First-principles data

LAK on r2SCAN geometries predicts that an In atom (neighbours O at 2.13, 2.18, 2.19, 2.20 and 2.60 Å; nearest metal Zn at 3.06 Å; 2.04 Å from the defect) with the most spin in its sphere at an O vacancy with one H 2.4 Å away (charge 0; as H on metal; the missing O was bonded to 2 In, 1 Ga and 1 Zn; the metals nearest to the vacant site are In at 2.0 Å, In at 2.0 Å, In at 2.6 Å, In at 3.3 Å and Ga at 3.5 Å) in amorphous In-Ga-Zn-O (In:Ga:Zn = 5:1:3) (remark: not checked against measurements; a learned potential made the glass; the structure isn't a minimum in HSE06; it may ionize in a larger cell; the isotropic part lacks core polarization; this form is never the stable one in HSE06) has an a_iso(¹¹⁵In) of 2840 MHz, a ¹¹⁵In hyperfine interaction along the principal axis of weakest coupling of 2783 MHz, a ¹¹⁵In hyperfine coupling tensor principal component (intermediate in magnitude) of 2787 MHz and an A_max(¹¹⁵In) (hyperfine principal value of largest magnitude) of 2949 MHz.
DFT (r2SCAN) predicts that an In atom (neighbours O at 2.10, 2.11, 2.21, 2.25 and 2.35 Å; nearest metal Zn at 3.09 Å; 2.03 Å from the defect) at an O vacancy with one H 3.6 Å away (charge 0; as H on metal; the missing O was bonded to 3 In; the metals nearest to the vacant site are In at 2.0 Å, In at 2.0 Å, In at 2.7 Å, In at 3.4 Å and In at 3.5 Å) in In-Zn-O in the amorphous phase (In:Zn at. ratio 2:1) (remark: not checked against measurements; a learned potential made the glass; it may ionize in a larger cell; this method's Ga and In couplings were 30 to 70% too small in two measured radicals; the isotropic part lacks core polarization; this form is never the stable one in HSE06) has an a_iso(¹¹⁵In) of 708 MHz, a ¹¹⁵In hyperfine interaction along the principal axis of weakest coupling of 678 MHz, a ¹¹⁵In hyperfine coupling tensor principal component (intermediate in magnitude) of 682 MHz and an A_max(¹¹⁵In) (hyperfine principal value of largest magnitude) of 762 MHz.
LAK on r2SCAN geometries predicts that an In atom (neighbours O at 2.09, 2.10, 2.23 and 2.31 Å; nearest metal In at 3.10 Å; 1.72 Å from the defect) with the most spin in its sphere at an O vacancy holding one H (charge 0; as H on metal; the missing O was bonded to 2 In and 1 Ga; nearest metals In at 1.7 Å, In at 2.1 Å, Ga at 2.9 Å, Zn at 3.0 Å and Ga at 3.1 Å) in InGaZnO4 (amorphous, low density, 5.53 g/cm³) (remark: not checked against measurements; a learned potential made the glass; it may ionize in a larger cell; the isotropic part lacks core polarization; this form is never the stable one in HSE06) has an a_iso(¹¹⁵In) of 4535 MHz, a ¹¹⁵In hyperfine interaction along the principal axis of weakest coupling of 4431 MHz, a ¹¹⁵In hyperfine coupling tensor principal component (intermediate in magnitude) of 4436 MHz and an A_max(¹¹⁵In) (hyperfine principal value of largest magnitude) of 4738 MHz.
DFT (r2SCAN) predicts that an In atom (neighbours O at 2.09, 2.12, 2.12, 2.20, 2.22 and 2.62 Å; nearest metal Ga at 2.93 Å; 3.94 Å from the defect) at an O vacancy with one H 3.3 Å away (charge 0; as H on metal; the missing O was bonded to 3 Ga; the metals nearest to the vacant site are Ga at 1.4 Å, Ga at 1.8 Å, Ga at 2.2 Å, Ga at 3.2 Å and Ga at 3.6 Å) in In-Ga-O in the amorphous phase (In:Ga at. ratio 1:5) (remark: not checked against measurements; a learned potential made the glass; this method's Ga and In couplings were 30 to 70% too small in two measured radicals; the isotropic part lacks core polarization; this form is never the stable one in HSE06) has an a_iso(¹¹⁵In) of 40.8 MHz, a ¹¹⁵In hyperfine interaction along the principal axis of weakest coupling of 40.4 MHz, a ¹¹⁵In hyperfine coupling tensor principal component (intermediate in magnitude) of 40.6 MHz and an A_max(¹¹⁵In) (hyperfine principal value of largest magnitude) of 41.3 MHz.
LAK on r2SCAN geometries gives an In atom (neighbours O at 2.03, 2.07, 2.12, 2.15 and 2.16 Å; nearest metal In at 3.14 Å; 4.92 Å from the defect) at an O vacancy with one H 3.2 Å away (charge 0; as H on metal; the missing O was bonded to 2 Ga and 1 Zn; the metals nearest to the vacant site are Ga at 1.8 Å, In at 1.9 Å, Zn at 1.9 Å, Ga at 3.2 Å and Ga at 3.3 Å) in amorphous In-Ga-Zn-O (In:Ga:Zn = 2:1:1) (remark: not checked against measurements; a learned potential made the glass; the isotropic part lacks core polarization; this form is never the stable one in HSE06) an a_iso(¹¹⁵In) of 84.0 MHz, a ¹¹⁵In hyperfine interaction along the principal axis of weakest coupling of 82.0 MHz, a ¹¹⁵In hyperfine coupling tensor principal component (intermediate in magnitude) of 82.0 MHz and an A_max(¹¹⁵In) (hyperfine principal value of largest magnitude) of 88.0 MHz.
LAK on r2SCAN geometries predicts that an In atom (neighbours O at 2.08, 2.20, 2.23 and 2.31 Å; nearest metal Ga at 2.91 Å; 1.47 Å from the defect) with the most spin in its sphere at an O vacancy with one H 3.8 Å away (charge 0; as H on metal; the missing O was bonded to 1 In and 2 Ga; the metals nearest to the vacant site are In at 1.5 Å, Ga at 1.8 Å, Zn at 2.3 Å, Ga at 2.8 Å and Zn at 3.7 Å) in amorphous In-Ga-Zn-O (In:Ga:Zn = 1:2:1) (remark: not checked against measurements; a learned potential made the glass; the isotropic part lacks core polarization; this form is never the stable one in HSE06) has an a_iso(¹¹⁵In) of 3018 MHz, a ¹¹⁵In hyperfine interaction along the principal axis of weakest coupling of 2929 MHz, a ¹¹⁵In hyperfine coupling tensor principal component (intermediate in magnitude) of 2939 MHz and an A_max(¹¹⁵In) (hyperfine principal value of largest magnitude) of 3185 MHz.
HSE06 on r2SCAN geometries gives an In atom (neighbours O at 2.11, 2.12, 2.12, 2.22 and 2.25 Å; nearest metal Zn at 3.07 Å; 3.85 Å from the defect) at an O vacancy holding one H (charge 0; as H on metal; the missing O was bonded to 1 In and 3 Zn; nearest metals Zn at 1.7 Å, Zn at 2.0 Å, Zn at 2.2 Å, In at 2.7 Å and Zn at 3.2 Å) in In-Zn-O in the amorphous phase (In:Zn at. ratio 1:5) (remark: not checked against measurements; a learned potential made the glass; this method's Ga and In couplings were 30 to 70% too small in two measured radicals; the isotropic part lacks core polarization) an a_iso(¹¹⁵In) of 52.7 MHz, a ¹¹⁵In hyperfine interaction along the principal axis of weakest coupling of 48.9 MHz, a ¹¹⁵In hyperfine coupling tensor principal component (intermediate in magnitude) of 49.1 MHz and an A_max(¹¹⁵In) (hyperfine principal value of largest magnitude) of 60.0 MHz.
HSE06 on r2SCAN geometries gives an In atom (neighbours O at 2.07, 2.16, 2.19, 2.25 and 2.32 Å; nearest metal Ga at 2.97 Å; 2.25 Å from the defect) at an O vacancy holding one H (charge 0; as H on metal; the missing O was bonded to 2 In and 2 Zn; nearest metals In at 1.9 Å, Zn at 2.2 Å, In at 2.3 Å, Zn at 2.3 Å and In at 3.3 Å) in amorphous In-Ga-Zn-O (In:Ga:Zn = 4:2:3) (remark: not checked against measurements; a learned potential made the glass; this method's Ga and In couplings were 30 to 70% too small in two measured radicals; the isotropic part lacks core polarization; this form is never the stable one in HSE06) an a_iso(¹¹⁵In) of 1058 MHz, a ¹¹⁵In hyperfine interaction along the principal axis of weakest coupling of 1017 MHz, a ¹¹⁵In hyperfine coupling tensor principal component (intermediate in magnitude) of 1019 MHz and an A_max(¹¹⁵In) (hyperfine principal value of largest magnitude) of 1138 MHz.